Simulation summary

Crystal & System & Functional & Remark & 0 K thermochemical limit for the reaction [eV] \\
\hline
gas-phase dissociative ionization e⁻ + GaBr3(py) → GaBr2(py)⁺ + Br + 2 e⁻ & py: pyridine & r2SCAN-D4//ωB97X-D3(BJ) & not checked against measurements & 9.85 \\
H-loss channel forming AlH(OH)⁻ in DEA to gaseous AlH2(OH) & - & B2GP-PLYP-D3(BJ)//ωB97X-D3(BJ) & not checked against measurements & 2.56 \\
the gas-phase ion-pair formation e⁻ + InH3(py) → InH3⁻ + pyridine⁺ + e⁻ & py: pyridine & PBE0-D3(BJ)//ωB97X-D3(BJ) & not checked against measurements & 9.17 \\
gas-phase dissociative electron attachment e⁻ + BH(NMe2) → BH + NMe2⁻ & - & ωB97M-V//ωB97X-D3(BJ) & not checked against measurements & 4.11 \\
gas-phase dissociative electron attachment e⁻ + BMe2Cl → BMe2⁻ + Cl & - & B2GP-PLYP-D3(BJ)//ωB97X-D3(BJ) & not checked against measurements & 5.33 \\
gas-phase dissociative electron attachment e⁻ + SnH3(NEt2) → SnH2(NEt2) + H⁻ & - & PBE0-D3(BJ)//ωB97X-D3(BJ) & not checked against measurements & 2.27 \\
F-loss channel forming CI2⁻ in DEA to gaseous CFI2 & - & ωB97M-V//ωB97X-D3(BJ) & not checked against measurements & 2.17 \\
electron-impact ion-pair formation from gas-phase CHF2OCH3 giving CHF2OCH2⁺ and H⁻ & parent molecule: difluoromethyl methyl ether & B2GP-PLYP-D3(BJ)//ωB97X-D3(BJ) & not checked against measurements & 11.39 \\
gas-phase dissociative ionization e⁻ + AlH2(NHtBu) → AlH2 + NHtBu⁺ (rearranged) + 2 e⁻ & - & ωB97M-V//ωB97X-D3(BJ) & not checked against measurements & 9.35 \\
Br-loss channel forming NO⁻ in DEA to gaseous BrNO & - & ωB97M-V//ωB97X-D3(BJ) & not checked against measurements & 0.87 \\
gas-phase dissociative ionization e⁻ + SiEtF → SiEt⁺ + F + 2 e⁻ & - & B2GP-PLYP-D3(BJ)//ωB97X-D3(BJ) & not checked against measurements & 13.02 \\
gas-phase dissociative ionization e⁻ + WF5(NHtBu) → WF5⁺ + NHtBu + 2 e⁻ & - & B2GP-PLYP-D3(BJ)//ωB97X-D3(BJ) & not checked against measurements & 12.48 \\
gas-phase dissociative ionization e⁻ + Si(iPr)Cl2 → Si(iPr)Cl⁺ + Cl + 2 e⁻ & - & CCSD(T)//ωB97X-D3(BJ) & not checked against measurements & 11.61 \\
the gas-phase dissociative ionization e⁻ + CoH2 → CoH + H⁺ + 2 e⁻ & - & B2GP-PLYP-D3(BJ)//ωB97X-D3(BJ) & not checked against measurements; spin-contaminated; an electronic state is unsure & 16.43 \\
dissociative ionization of gaseous GaCl3(PH3) into GaCl2(PH3) + Cl⁺ + 2 e⁻ by electron impact & - & r2SCAN-D4//ωB97X-D3(BJ) & not checked against measurements & 17.30 \\
dissociative electron attachment to gas-phase HfO(OH)2 producing HfO(OH)⁻ and OH & - & r2SCAN-D4//ωB97X-D3(BJ) & not checked against measurements & 3.74 \\
gas-phase ion-pair formation e⁻ + CH3C≡CH → CH3CC⁺ (rearranged) + H⁻ + e⁻ & parent molecule: propyne & B2GP-PLYP-D3(BJ)//ωB97X-D3(BJ) & not checked against measurements & 13.84 \\
the gas-phase ion-pair formation e⁻ + (CF3)2C=CH2 → CF3CCH2⁻ + CF3⁺ + e⁻ & parent molecule: hexafluoroisobutene & ωB97M-V//ωB97X-D3(BJ) & not checked against measurements & 11.56 \\
the gas-phase dissociative ionization e⁻ + GaMe2(StBu) → GaMe2⁺ + StBu + 2 e⁻ & - & ωB97M-V//ωB97X-D3(BJ) & not checked against measurements & 9.49 \\
dissociative ionization of gaseous ReO(NH2) into Re(NH2) + O⁺ + 2 e⁻ by electron impact & - & r2SCAN-D4//ωB97X-D3(BJ) & not checked against measurements & 20.92 \\
gas-phase dissociative electron attachment e⁻ + HfCpCl3 → HfCl3⁻ + Cp & - & PBE0-D3(BJ)//ωB97X-D3(BJ) & not checked against measurements & 3.24 \\
gas-phase DEA reaction CH2FCH2 + e⁻ → C2H4 + F⁻ & parent molecule: 2-fluoroethyl radical & CCSD(T)//ωB97X-D3(BJ) & not checked against measurements & -1.41 \\
the gas-phase dissociative electron attachment e⁻ + TaO2I → TaO2 + I⁻ & - & B2GP-PLYP-D3(BJ)//ωB97X-D3(BJ) & not checked against measurements & 0.38 \\
H-loss channel forming CF2⁻ in DEA to gaseous CHF2 & - & PBE0-D3(BJ)//ωB97X-D3(BJ) & not checked against measurements & 2.58 \\